Simulation summary

We ran DFT (r2SCAN) on delafossite silver aluminum oxide [R-3m, no. 166] (uniaxial ε_[11-20] = +1.5%, ε_⊥ = 0) and found that its median of the optical transition energies is 5.360 eV, its E_strained − E_unstrained is 2.221 meV/atom and its uniaxial normal stress (compression negative) is 4.556 GPa.
We ran DFT (r2SCAN) on Ge (germanium) [P4₃2₁2, no. 96] (+1.5% (100) biaxial strain) and found that its median of the optical transition energies is 2.442 eV, its E_strained − E_unstrained is 3.885 meV/atom and its average in-plane stress (tensile positive) is 2.202 GPa.
We ran r2SCAN+D3(BJ) on ordered Hf₀.₇₅Ti₀.₂₅Se₂ [R-3m, no. 166] (fixed Hf₃ZrSe₈ cell) and found that its median of the optical transition energies is 2.962 eV.
We ran SOGGA on ZnCu₂GeSe₄ [I-4, no. 82] and found that its median of the optical transition energies is 2.589 eV.
We ran HSE06+BSE on LiBiO₂ [P6₃/mmc, no. 194] and found that its median of the optical transition energies is 4.744 eV.
We ran revM11 on CsPbBr3 [P4/mbm] and found that its median of the optical transition energies is 12.38 eV.
When CsKGe2Sb2 [P3m1] (on the lattice of CsKGe2As2) is calculated with DFT (r2SCAN), the median of the optical transition energies is 3.548 eV.
We ran BLYP on stannite-type CZGS (uniaxial [001] strain of +3%) and found that its median of the optical transition energies is 4.468 eV.
When K₆OSe₂ [P-3m1, no. 164] ([1-100]–[0001] shear strain: +3%) is calculated with HSE06+BSE, the median of the optical transition energies is 4.992 eV.
When SbTeBr [P3m1, no. 156] (fixed SbSeBr cell) is calculated with r2SCAN+D3(BJ), the median of the optical transition energies is 3.280 eV.
When Cs₂CuRhF₆ [Fm-3m, no. 225] is calculated with LAK, the median of the optical transition energies is 1.283 eV.
When Sr₃In₂O₆ [I4/mmm, no. 139] is calculated with TM, the median of the optical transition energies is 7.037 eV.